{"compound": "GeF2", "space_group": "P212121, no. 19", "method": "r2SCAN", "density [g/cm³]": 3.75, "energy above competing phases [meV/atom]": 12, "cohesive energy [eV/atom]": 4.05, "experiment": "density = 3.64 g/cm³ (orthorhombic, 298 K), cohesive energy = 4.19 eV per atom (heats of formation)"}
{"compound": "MgGeI4", "space_group": "P2/m, no. 10", "method": "r2SCAN+rVV10", "density [g/cm³]": 4.78, "energy above competing phases [meV/atom]": 3, "cohesive energy [eV/atom]": 2.71}
{"compound": "Lu2ReO4F5", "space_group": "C2/c, no. 15", "method": "r2SCAN", "density [g/cm³]": 5.89, "energy above competing phases [meV/atom]": 109, "cohesive energy [eV/atom]": 5.94}
{"compound": "Mn3As2", "space_group": "Ibam", "method": "r2SCAN+rVV10", "density [g/cm³]": 5.13, "energy above competing phases [meV/atom]": 4, "cohesive energy [eV/atom]": 3.71}
{"compound": "SrCaTl", "space_group": "Pnma, no. 62", "method": "PBEsol", "density [g/cm³]": 5.31, "states at Fermi level [per eV per atom]": 0.84}
{"compound": "NbReO6", "space_group": "C2, no. 5", "method": "r2SCAN+rVV10", "density [g/cm³]": 4.34, "cohesive energy [eV/atom]": 6.10}
{"compound": "ZnSiO3", "space_group": "R-3", "method": "r2SCAN+rVV10", "density [g/cm³]": 3.31, "cohesive energy [eV/atom]": 5.46, "experiment": "ZnSiO3 (ilmenite, R-3): density = 5.253 g/cm³ (X-ray density, powder X-ray diffraction)"}
{"compound": "Y2MgSn", "space_group": "Fm-3m", "method": "PBEsol", "density [g/cm³]": 5.28, "states at Fermi level [per eV per atom]": 0.71}
{"compound": "SrCaI2Br2", "space_group": "C2/m, no. 12", "method": "r2SCAN+rVV10", "density [g/cm³]": 3.82, "energy above competing phases [meV/atom]": 42, "cohesive energy [eV/atom]": 3.77}
{"compound": "SbSeI", "space_group": "C2/m, no. 12", "method": "r2SCAN", "density [g/cm³]": 5.00, "energy above competing phases [meV/atom]": 13, "cohesive energy [eV/atom]": 2.46, "experiment": "SbSeI (Pnma): density = 5.88 g/cm³ (298 K, X-ray)"}
{"compound": "Lu4RuOs", "space_group": "P4/mmm, no. 123", "method": "r2SCAN", "density [g/cm³]": 11.95, "cohesive energy [eV/atom]": 5.68, "states at Fermi level [per eV per atom]": 0.378}
{"compound": "YGe3", "space_group": "Cmcm, no. 63", "method": "r2SCAN", "density [g/cm³]": 6.15, "states at Fermi level [per eV per atom]": 0.28}
{"compound": "CaPt2Be2", "space_group": "I4/mmm", "method": "r2SCAN", "density [g/cm³]": 9.51, "cohesive energy [eV/atom]": 4.96, "states at Fermi level [per eV per atom]": 0.377}
{"compound": "BaBC7", "space_group": "P-6m2", "method": "PBEsol", "density [g/cm³]": 3.34, "states at Fermi level [per eV per atom]": 0.22}
{"compound": "Bi(CO3)(OH)", "space_group": "Pna21, no. 33", "method": "r2SCAN", "density [g/cm³]": 4.97, "energy above competing phases [meV/atom]": 41, "cohesive energy [eV/atom]": 4.68}
{"compound": "BaFe4As12 skutterudite", "method": "r2SCAN", "density [g/cm³]": 7.11, "energy above competing phases [meV/atom]": 32, "cohesive energy [eV/atom]": 3.49, "states at Fermi level [per eV per atom]": 0.31}
{"compound": "ThAu2", "space_group": "P6/mmm, no. 191", "method": "r2SCAN", "density [g/cm³]": 15.24, "energy above competing phases [meV/atom]": -62, "cohesive energy [eV/atom]": 5.04, "states at Fermi level [per eV per atom]": 0.53}
{"compound": "RbIrTe2", "space_group": "R-3m, no. 166", "method": "r2SCAN+rVV10", "density [g/cm³]": 7.66, "energy above competing phases [meV/atom]": 57, "cohesive energy [eV/atom]": 3.97}
{"compound": "Rb3V5O14", "space_group": "P31m", "method": "r2SCAN", "density [g/cm³]": 3.37, "cohesive energy [eV/atom]": 5.49}
{"compound": "Rb2NaAlCl6", "space_group": "Fm-3m", "method": "PBEsol", "density [g/cm³]": 2.83}
{"compound": "Ra2IrH4", "space_group": "I4/mmm, no. 139", "method": "PBEsol", "density [g/cm³]": 8.23, "states at Fermi level [per eV per atom]": 0.27}
{"compound": "NaInGe2O6 pyroxene", "method": "r2SCAN", "density [g/cm³]": 5.01, "energy above competing phases [meV/atom]": -18, "cohesive energy [eV/atom]": 4.74}
{"compound": "Sc5Pt2Bi", "space_group": "I4/mcm", "method": "r2SCAN", "density [g/cm³]": 7.90, "energy above competing phases [meV/atom]": 36, "cohesive energy [eV/atom]": 5.18, "states at Fermi level [per eV per atom]": 0.92}
{"compound": "BaTaNbO6", "space_group": "P-1, no. 2", "method": "r2SCAN", "density [g/cm³]": 6.74, "energy above competing phases [meV/atom]": 1, "cohesive energy [eV/atom]": 6.92}
{"compound": "BeSi2O5", "space_group": "P2/c, no. 13", "method": "r2SCAN", "density [g/cm³]": 2.60, "cohesive energy [eV/atom]": 6.40}
{"compound": "NbO2Cl", "space_group": "Ama2", "method": "optB86b-vdW", "density [g/cm³]": 4.13, "energy above competing phases [meV/atom]": 15}
{"compound": "MgAgAlSb2", "space_group": "P3m1, no. 156", "method": "r2SCAN", "density [g/cm³]": 5.42, "cohesive energy [eV/atom]": 2.78, "states at Fermi level [per eV per atom]": 0.197}
{"compound": "ZrNiAl-type LaPdSn", "method": "r2SCAN", "density [g/cm³]": 8.38, "cohesive energy [eV/atom]": 4.75, "states at Fermi level [per eV per atom]": 0.244}
{"compound": "Bi2S2BrCl", "space_group": "P3m1, no. 156", "method": "r2SCAN+D4", "density [g/cm³]": 5.64, "energy above competing phases [meV/atom]": 48}
{"compound": "LaPd2Be2C", "space_group": "I4/mmm, no. 139", "method": "r2SCAN", "density [g/cm³]": 7.10, "energy above competing phases [meV/atom]": 115, "cohesive energy [eV/atom]": 5.03, "states at Fermi level [per eV per atom]": 0.21}
{"compound": "Zr2TiPt", "space_group": "P42/mmc, no. 131", "method": "r2SCAN", "density [g/cm³]": 9.38, "energy above competing phases [meV/atom]": 68, "cohesive energy [eV/atom]": 6.02, "states at Fermi level [per eV per atom]": 0.98}
{"compound": "Li2MgSnTe4", "space_group": "I-42m, no. 121", "method": "r2SCAN+rVV10", "density [g/cm³]": 4.31, "energy above competing phases [meV/atom]": 19, "cohesive energy [eV/atom]": 3.08}